HSE06+D3(BJ) predicts that HfTaTeSSe₂ in C2/m has a theoretical Eg of 0.0 eV.